Within Boltzmann equation in the hybrid HSE06, chalcopyrite magnesium germanium phosphide (temperature: 300) is found to have an average κ<sub>L</sub> at 300 K (HSE06, BTE) of 24.23 W/(m K), a smallest eigenvalue of κ<sub>lat</sub> (HSE06, phonon BTE, T = 300 K) of 23.17 W/(m K), a κ<sub>L</sub> anisotropy (max/min) at 300 K from the HSE06 phonon BTE of 1.14, a mean frequency-normalised phonon linewidth at 300 K from HSE06 Boltzmann transport of 0.67 % and a coherence fraction κ<sub>C</sub>/κ<sub>L</sub> at 300 K (HSE06, BTE) of 0.88 %.
Within Boltzmann equation in the hybrid HSE06, double perovskite Ba2NiMoO6 [Fm-3m] (temperature: 300) (remark: without scattering by spins) is found to have an average κ<sub>L</sub> at 300 K (HSE06, BTE) of 5.78 W/(m K), a smallest eigenvalue of κ<sub>lat</sub> (HSE06, phonon BTE, T = 300 K) of 5.78 W/(m K) and a κ<sub>L</sub> anisotropy (max/min) at 300 K from the HSE06 phonon BTE of 1.00.
As measured, Sc2SiO5 (C2/c) has a thermal conductivity of 7.5 W/(m K) (monoclinic C2/c, single crystal, 303 K, undoped). Within Boltzmann equation in the hybrid HSE06, X2-scandium oxyorthosilicate (temperature: 300) is found to have an average κ<sub>L</sub> at 300 K (HSE06, BTE) of 3.09 W/(m K), a smallest eigenvalue of κ<sub>lat</sub> (HSE06, phonon BTE, T = 300 K) of 2.85 W/(m K), a κ<sub>L</sub> anisotropy (max/min) at 300 K from the HSE06 phonon BTE of 1.23, a mean frequency-normalised phonon linewidth at 300 K from HSE06 Boltzmann transport of 3.14 % and a coherence fraction κ<sub>C</sub>/κ<sub>L</sub> at 300 K (HSE06, BTE) of 28.59 %.
CaFeOSe [#62] (temperature: 300) was studied in Boltzmann equation in the hybrid HSE06 (remark: without scattering by spins), where its average κ<sub>L</sub> at 300 K (HSE06, BTE) equals 5.52 W/(m K), its smallest eigenvalue of κ<sub>lat</sub> (HSE06, phonon BTE, T = 300 K) equals 4.42 W/(m K) and its κ<sub>L</sub> anisotropy (max/min) at 300 K from the HSE06 phonon BTE equals 1.38.
Within Boltzmann equation in the hybrid HSE06, HgZn3O4 [Pmn21] (temperature: 300) is found to have an average κ<sub>L</sub> at 300 K (HSE06, BTE) of 5.90 W/(m K), a smallest eigenvalue of κ<sub>lat</sub> (HSE06, phonon BTE, T = 300 K) of 4.55 W/(m K), a κ<sub>L</sub> anisotropy (max/min) at 300 K from the HSE06 phonon BTE of 1.57, a mean frequency-normalised phonon linewidth at 300 K from HSE06 Boltzmann transport of 1.74 % and a coherence fraction κ<sub>C</sub>/κ<sub>L</sub> at 300 K (HSE06, BTE) of 4.18 %.
MgHgO2 [R-3m] (temperature: 300) was studied in Boltzmann equation in the hybrid HSE06, where its average κ<sub>L</sub> at 300 K (HSE06, BTE) equals 17.63 W/(m K), its smallest eigenvalue of κ<sub>lat</sub> (HSE06, phonon BTE, T = 300 K) equals 13.52 W/(m K), its κ<sub>L</sub> anisotropy (max/min) at 300 K from the HSE06 phonon BTE equals 1.91, its mean frequency-normalised phonon linewidth at 300 K from HSE06 Boltzmann transport equals 2.59 % and its coherence fraction κ<sub>C</sub>/κ<sub>L</sub> at 300 K (HSE06, BTE) equals 1.30 %.
Within Boltzmann equation in the hybrid HSE06, MgSc<sub>2</sub>Te<sub>4</sub> [#12] (temperature: 300) is found to have an average κ<sub>L</sub> at 300 K (HSE06, BTE) of 2.83 W/(m K), a smallest eigenvalue of κ<sub>lat</sub> (HSE06, phonon BTE, T = 300 K) of 2.05 W/(m K), a κ<sub>L</sub> anisotropy (max/min) at 300 K from the HSE06 phonon BTE of 1.80, a HSE06 average phonon linewidth-to-frequency ratio at 300 K of 2.5 % and a coherence fraction κ<sub>C</sub>/κ<sub>L</sub> at 300 K (HSE06, BTE) of 4.40 %.
Within Boltzmann equation in the hybrid HSE06, Ni<sub>2</sub>Ge<sub>3</sub>O<sub>8</sub> [#12] (temperature: 300) (remark: without scattering by spins) is found to have an average κ<sub>L</sub> at 300 K (HSE06, BTE) of 17.19 W/(m K), a smallest eigenvalue of κ<sub>lat</sub> (HSE06, phonon BTE, T = 300 K) of 12.69 W/(m K) and a κ<sub>L</sub> anisotropy (max/min) at 300 K from the HSE06 phonon BTE of 1.70.
Within Boltzmann equation in the hybrid HSE06, MgHgGe<sub>2</sub>P<sub>4</sub> [#82] (temperature: 300) is found to have an average κ<sub>L</sub> at 300 K (HSE06, BTE) of 7.10 W/(m K), a smallest eigenvalue of κ<sub>lat</sub> (HSE06, phonon BTE, T = 300 K) of 6.54 W/(m K), a κ<sub>L</sub> anisotropy (max/min) at 300 K from the HSE06 phonon BTE of 1.13, a mean frequency-normalised phonon linewidth at 300 K from HSE06 Boltzmann transport of 0.84 % and a coherence fraction κ<sub>C</sub>/κ<sub>L</sub> at 300 K (HSE06, BTE) of 1.04 %.
Ti<sub>3</sub>SiO<sub>8</sub> [#215] (temperature: 300) was studied in Boltzmann equation in the hybrid HSE06, where its average κ<sub>L</sub> at 300 K (HSE06, BTE) equals 3.51 W/(m K), its smallest eigenvalue of κ<sub>lat</sub> (HSE06, phonon BTE, T = 300 K) equals 3.51 W/(m K), its κ<sub>L</sub> anisotropy (max/min) at 300 K from the HSE06 phonon BTE equals 1.00, its mean frequency-normalised phonon linewidth at 300 K from HSE06 Boltzmann transport equals 5.14 % and its coherence fraction κ<sub>C</sub>/κ<sub>L</sub> at 300 K (HSE06, BTE) equals 29.91 %.
Within Boltzmann equation in the hybrid HSE06, Ca<sub>3</sub>MgSe<sub>4</sub> [#65] (temperature: 300) is found to have an average κ<sub>L</sub> at 300 K (HSE06, BTE) of 4.93 W/(m K), a smallest eigenvalue of κ<sub>lat</sub> (HSE06, phonon BTE, T = 300 K) of 4.52 W/(m K), a κ<sub>L</sub> anisotropy (max/min) at 300 K from the HSE06 phonon BTE of 1.15, a mean frequency-normalised phonon linewidth at 300 K from HSE06 Boltzmann transport of 2.80 % and a coherence fraction κ<sub>C</sub>/κ<sub>L</sub> at 300 K (HSE06, BTE) of 6.00 %.
Within Boltzmann equation in the hybrid HSE06, Mg<sub>2</sub>Ga<sub>2</sub>Te<sub>5</sub> [#5] (temperature: 300, grain: 50) is found to have an average κ<sub>L</sub> at 300 K (HSE06, BTE) of 3.83 W/(m K), a smallest eigenvalue of κ<sub>lat</sub> (HSE06, phonon BTE, T = 300 K) of 2.86 W/(m K), a κ<sub>L</sub> anisotropy (max/min) at 300 K from the HSE06 phonon BTE of 1.76, a mean frequency-normalised phonon linewidth at 300 K from HSE06 Boltzmann transport of 1.03 %, a coherence fraction κ<sub>C</sub>/κ<sub>L</sub> at 300 K (HSE06, BTE) of 1.45 % and a κ<sub>l</sub>,avg (HSE06, T = 300 K, grain size 50 nm) of 1.6 W/(m K).
Within Boltzmann equation in the hybrid HSE06, ZnBeSi2N4 [Pc] (temperature: 300, grain: 20) is found to have an average κ<sub>L</sub> at 300 K (HSE06, BTE) of 37.14 W/(m K), a smallest eigenvalue of κ<sub>lat</sub> (HSE06, phonon BTE, T = 300 K) of 32.82 W/(m K), a κ<sub>L</sub> anisotropy (max/min) at 300 K from the HSE06 phonon BTE of 1.27, a mean frequency-normalised phonon linewidth at 300 K from HSE06 Boltzmann transport of 0.44 %, a coherence fraction κ<sub>C</sub>/κ<sub>L</sub> at 300 K (HSE06, BTE) of 0.55 % and a κ<sub>l</sub>,avg (HSE06, T = 300 K, grain size 20 nm) of 6.33 W/(m K).
Sc<sub>2</sub>GeTe<sub>4</sub> [#12] (temperature: 300) was studied in Boltzmann equation in the hybrid HSE06, where its average κ<sub>L</sub> at 300 K (HSE06, BTE) equals 1.07 W/(m K), its smallest principal value of the lattice thermal conductivity tensor at 300 K (HSE06) equals 0.77 W/(m K), its κ<sub>lat</sub> anisotropy (most conductive over least conductive direction) at T = 300 K in HSE06 equals 1.88, its HSE06 average phonon linewidth-to-frequency ratio at 300 K equals 6.2 % and its coherence fraction κ<sub>C</sub>/κ<sub>L</sub> at 300 K (HSE06, BTE) equals 18.77 %.
Within Boltzmann equation in the hybrid HSE06, MgZnS<sub>2</sub> [#115] (temperature: 300) is found to have an average κ<sub>L</sub> at 300 K (HSE06, BTE) of 17.45 W/(m K), a smallest eigenvalue of κ<sub>lat</sub> (HSE06, phonon BTE, T = 300 K) of 14.93 W/(m K), a κ<sub>L</sub> anisotropy (max/min) at 300 K from the HSE06 phonon BTE of 1.25, a mean frequency-normalised phonon linewidth at 300 K from HSE06 Boltzmann transport of 0.94 % and a coherence fraction κ<sub>C</sub>/κ<sub>L</sub> at 300 K (HSE06, BTE) of 0.53 %.
Within Boltzmann equation in the hybrid HSE06+D3, chalcopyrite silver aluminum sulfide [#122] (temperature: 300) is found to have an average κ<sub>L</sub> at 300 K (HSE06, BTE) of 1.35 W/(m K), a smallest eigenvalue of κ<sub>lat</sub> (HSE06, phonon BTE, T = 300 K) of 1.21 W/(m K), a κ<sub>L</sub> anisotropy (max/min) at 300 K from the HSE06 phonon BTE of 1.17, a mean frequency-normalised phonon linewidth at 300 K from HSE06 Boltzmann transport of 3.64 % and a coherence fraction κ<sub>C</sub>/κ<sub>L</sub> at 300 K (HSE06, BTE) of 12.14 %.
La<sub>3</sub>BiO<sub>7</sub> [#63] (temperature: 300) was studied in Boltzmann equation in the hybrid HSE06, where its average κ<sub>L</sub> at 300 K (HSE06, BTE) equals 2.40 W/(m K), its smallest eigenvalue of κ<sub>lat</sub> (HSE06, phonon BTE, T = 300 K) equals 1.84 W/(m K), its κ<sub>L</sub> anisotropy (max/min) at 300 K from the HSE06 phonon BTE equals 1.72, its mean frequency-normalised phonon linewidth at 300 K from HSE06 Boltzmann transport equals 5.82 % and its coherence fraction κ<sub>C</sub>/κ<sub>L</sub> at 300 K (HSE06, BTE) equals 21.08 %.
GeSi2O6 [C2] (temperature: 300) was studied in Boltzmann equation in the hybrid HSE06, where its average κ<sub>L</sub> at 300 K (HSE06, BTE) equals 5.22 W/(m K), its smallest eigenvalue of κ<sub>lat</sub> (HSE06, phonon BTE, T = 300 K) equals 3.92 W/(m K), its κ<sub>L</sub> anisotropy (max/min) at 300 K from the HSE06 phonon BTE equals 1.81, its HSE06 average phonon linewidth-to-frequency ratio at 300 K equals 2.0 % and its relative coherence contribution to the lattice thermal conductivity at 300 K (HSE06) equals 5.35 %.
orthorhombic Y2TiO5 [Pnma] (temperature: 300, grain: 1) was studied in Boltzmann equation in the hybrid HSE06, where its average κ<sub>L</sub> at 300 K (HSE06, BTE) equals 7.28 W/(m K), its smallest eigenvalue of κ<sub>lat</sub> (HSE06, phonon BTE, T = 300 K) equals 5.78 W/(m K), its κ<sub>L</sub> anisotropy (max/min) at 300 K from the HSE06 phonon BTE equals 1.69, its mean frequency-normalised phonon linewidth at 300 K from HSE06 Boltzmann transport equals 2.11 %, its coherence fraction κ<sub>C</sub>/κ<sub>L</sub> at 300 K (HSE06, BTE) equals 8.21 % and its HSE06 mean phonon thermal conductivity κ<sub>ph</sub> from the Boltzmann transport equation at 300 K and 1 nm grain size equals 1.22 W/(m K).
Experimentally, LiIO3 (P63) has a thermal conductivity of 0.65 W/(m K) (α, single crystal, along c). α-lithium iodate (temperature: 300) was studied in Boltzmann equation in the hybrid HSE06, where its average κ<sub>L</sub> at 300 K (HSE06, BTE) equals 1.77 W/(m K), its smallest eigenvalue of κ<sub>lat</sub> (HSE06, phonon BTE, T = 300 K) equals 1.75 W/(m K), its κ<sub>L</sub> anisotropy (max/min) at 300 K from the HSE06 phonon BTE equals 1.03, its mean frequency-normalised phonon linewidth at 300 K from HSE06 Boltzmann transport equals 6.95 % and its coherence fraction κ<sub>C</sub>/κ<sub>L</sub> at 300 K (HSE06, BTE) equals 21.71 %.
Within Boltzmann equation in the hybrid HSE06+D3, NbI<sub>2</sub>Cl<sub>2</sub> [#71] (temperature: 300) is found to have an average κ<sub>L</sub> at 300 K (HSE06, BTE) of 2.19 W/(m K), a smallest eigenvalue of κ<sub>lat</sub> (HSE06, phonon BTE, T = 300 K) of 1.00 W/(m K), a κ<sub>L</sub> anisotropy (max/min) at 300 K from the HSE06 phonon BTE of 4.35, a mean frequency-normalised phonon linewidth at 300 K from HSE06 Boltzmann transport of 1.72 % and a coherence fraction κ<sub>C</sub>/κ<sub>L</sub> at 300 K (HSE06, BTE) of 3.76 %.
MgMnTe2 [P-4m2] (temperature: 300) was studied in Boltzmann equation in the hybrid HSE06 (remark: without scattering by spins), where its average κ<sub>L</sub> at 300 K (HSE06, BTE) equals 12.18 W/(m K), its smallest eigenvalue of κ<sub>lat</sub> (HSE06, phonon BTE, T = 300 K) equals 11.83 W/(m K) and its κ<sub>L</sub> anisotropy (max/min) at 300 K from the HSE06 phonon BTE equals 1.09.
In experiments on SiO2 (P3221), the thermal conductivity is 7.5 W/(m K) (quartz, 298 K, approximate). low quartz (silica) (temperature: 300) was studied in Boltzmann equation in the hybrid HSE06, where its average κ<sub>L</sub> at 300 K (HSE06, BTE) equals 4.74 W/(m K), its smallest eigenvalue of κ<sub>lat</sub> (HSE06, phonon BTE, T = 300 K) equals 3.99 W/(m K), its κ<sub>L</sub> anisotropy (max/min) at 300 K from the HSE06 phonon BTE equals 1.56, its mean frequency-normalised phonon linewidth at 300 K from HSE06 Boltzmann transport equals 2.30 % and its coherence fraction κ<sub>C</sub>/κ<sub>L</sub> at 300 K (HSE06, BTE) equals 9.00 %.
Mg<sub>2</sub>ZnO<sub>3</sub> [#164] (temperature: 300) was studied in Boltzmann equation in the hybrid HSE06, where its average κ<sub>L</sub> at 300 K (HSE06, BTE) equals 12.08 W/(m K), its smallest eigenvalue of κ<sub>lat</sub> (HSE06, phonon BTE, T = 300 K) equals 8.75 W/(m K), its κ<sub>L</sub> anisotropy (max/min) at 300 K from the HSE06 phonon BTE equals 1.57, its mean frequency-normalised phonon linewidth at 300 K from HSE06 Boltzmann transport equals 2.01 % and its coherence fraction κ<sub>C</sub>/κ<sub>L</sub> at 300 K (HSE06, BTE) equals 4.19 %.